InAlPAs (space group P3m1, #156), under biaxial strain of -1.2% in the (0001) plane by PET-MAD-S 1.6 (machine-learned potential) -> volume 23.8 Å³/atom
NiCu3 (space group P-6m2, #187) by DFT (PBE) -> volume 11.6 Å³/atom